formula & case & method & remark & initial-state contribution to the O 1s binding energy shift from the average over O atoms in the defect-free film [eV] & initial-state oxygen 1s core-electron binding energy minus that of the same atom without the defect [eV] \\
\hline
amorphous InGaZnO4 & O atom (bonded to 1 In, 1 Ga and 1 Zn; 3.51 Å from the defect) at an O vacancy holding one H (charge -1; as H on metal; the missing O was bonded to 3 In; nearest metals In at 1.9 Å, In at 2.0 Å, In at 2.2 Å, Zn at 3.0 Å and In at 3.1 Å) & DFT-r2SCAN & not checked against measurements; a learned potential made the glass; it may ionize in a larger cell; metals trap two of the electrons, and in HSE06 such forms are almost never as stable as charge +1; without the cell's charged background, about 0.2 eV higher per unit of positive charge; with the core hole its sign may differ & -0.36 & 0.12 \\